MACE-MPA-0 (machine-learned potential) predicts that Ta2ReMn (Pmma) has a bulk modulus B_0 of 309 GPa. HISS predicts that Ag1 Cl6 Li1 Mn1 Pb1 (R3, rhombohedral) has a bulk modulus B_0 of 30 GPa. DFT-HSE06 gives Ca1 F4 Mg1 (I4₁md, tetragonal) a bulk modulus B_0 of 78 GPa. DFT-HSE06 gives Al1 O3 Sr1 (Pm3̄m, cubic) a bulk modulus B_0 of 167 GPa. DFT-PBEsol gives C1 Mn2 Sc1 Si2 Y1 (Cm, monoclinic) a bulk modulus B_0 of 146 GPa. DFT-PBEsol gives Al2 Mg3 Pd4 (P3̄m1, trigonal) a bulk modulus B_0 of 114 GPa. DFT-PBEsol gives RbSe (P-62m) a bulk modulus B_0 of 15 GPa. SevenNet-l3i5 (machine-learned potential) gives Ge2 La1 Mn1 Pd1 (I4̄m2, tetragonal) a bulk modulus B_0 of 81 GPa.